Calculations on AgAsTeO<sub>6</sub> (No. 163) with r²SCAN+SOC (remark: The undoped crystal's own electrons and holes change the coefficient by 10 μV/K or more up to 10¹⁸ per cm³ at 600 K and up to 10¹⁹ at 900 K, and the second set's often at heavier doping and lower temperature too. Those values, of which some even have their sign reversed, hang on the gap, and on giving electrons and holes the same relaxation time. r2SCAN usually makes a gap too narrow. HSE06 gives these bands a gap of 2.06 eV) yield a ratio of a-axis electrical conductivity to relaxation time at 600 K without doping of 0.0057 ×10¹⁸ per Ω m s, a ratio of a-axis electrical conductivity to relaxation time at 900 K without doping of 0.14 ×10¹⁸ per Ω m s, a conductivity-to-relaxation-time ratio (undoped, c direction, 600 K) of 0.0044 ×10¹⁸ per Ω m s and a conductivity-to-relaxation-time ratio (undoped, c direction, 900 K) of 0.10 ×10¹⁸ per Ω m s.